Within r²SCAN, MgCd₃Se₂S₂ (Cmm2, No. 35) is found to have a hole mass (harmonic mean over directions) of 0.423 m_e, a highest zone-centre vibration of the computed cell of 324.7 cm⁻¹ and an energy of mixing from MgCd3S4 and MgCd3Se4 in the P-43m structure of 5.897 meV/atom.

RbBaBi (P6₃/mmc, No. 194) was studied in r²SCAN, where its hole mass (harmonic mean over directions) equals 0.141 m_e.

Na3Ir3Se5S (Cm) was studied in LDA (remark: doubtful), where its hole mass (harmonic mean over directions) equals 0.953 m_e.

Ba₄Tl₃InBi₄ (Cm, No. 8) was studied in optPBE-vdW, where its hole mass (harmonic mean over directions) equals 0.501 m_e.